First-principles data

* Co2Ni13 in P-1, neutral V_Ni: DFT-r2SCAN change of the net moment by a vacancy -0.48 μB
* Nd2Te in I4/mmm: r2SCAN+rVV10 volume 29.6 Å³/atom
* (10-1)-oriented Mn2Pd5Au5 surface in C2/m: r2SCAN+rVV10 work function 4.73 eV
* Ni2PtSi in I4/mcm: DFT-r2SCAN bulk modulus 231 GPa
* (0001)-oriented AlS surface in P63/mmc: band alignment (HSE06, as a correction to r2SCAN+rVV10) margin for making hydrogen at pH 7 by HSE06 -0.17 eV, margin for making oxygen at pH 7 by HSE06 0.95 eV, limiting margin for splitting neutral water by HSE06 at the most stable face -0.17 eV
* ordered Hf0.8Ti0.2N in R-3m, O_i: DFT-r2SCAN binding energy of one added O atom 0.83 eV, volume that one added O atom takes up 11.8 Å³, change of the cell's net moment with one O atom added 0.00 μB
* Cu2HfGa in Fm-3m: r2SCANh energy of formation -0.29 eV/atom
* (110)-oriented Sr2Ag2Al surface in Immm: DFT-r2SCAN (remark: on (110), N next to Sr, H to Ag) energy of NH3's fragments side by side in r2SCAN -1.02 eV